Task: estimate the PET-OMAD-S (machine-learned potential) result for cubic Cu$_{2}$LiGe (Fm$\bar{3}$m, No. 225).
Answer: G$_{VRH}$ 37.24 GPa, Hill Young's modulus E$_{H}$ 99.20 GPa, elastic stiffness c11 111.4 GPa, elastic stiffness c12 91.84 GPa, elastic stiffness c44 82.95 GPa and VRH Poisson's ratio 0.332

Task: estimate the PET-MAD-S 1.6 (machine-learned potential) result for CuPF6 (Fm-3m).
Answer: G$_{VRH}$ 3.85 GPa, Hill Young's modulus E$_{H}$ 11.18 GPa, elastic stiffness c11 50.22 GPa, elastic stiffness c12 33.49 GPa, elastic stiffness c44 2.15 GPa and VRH Poisson's ratio 0.452

Task: estimate the PET-MAD-S 1.6 (machine-learned potential) result for hexagonal Al$_{3}$AgLa$_{3}$Ge$_{2}$ (P$\bar{6}$2m, No. 189).
Answer: G$_{VRH}$ 26.28 GPa, Hill Young's modulus E$_{H}$ 69.62 GPa, elastic stiffness c11 78.62 GPa, elastic stiffness c12 53.46 GPa, elastic stiffness c13 52.65 GPa and elastic stiffness c33 137.6 GPa

Task: estimate the PET-OMat-S (machine-learned potential) result for hexagonal ZnGaTa$_{4}$C$_{2}$ (P$\bar{6}$m2, No. 187).
Answer: G$_{VRH}$ 96.22 GPa, Hill Young's modulus E$_{H}$ 243.1 GPa, elastic stiffness c11 306.9 GPa, elastic stiffness c12 110.7 GPa, elastic stiffness c13 116.5 GPa and elastic stiffness c33 246.8 GPa